Calculated properties

We ran DFT (r2SCAN) on NiCuP6 (#201) and found that its E_f is -0.17 eV/atom.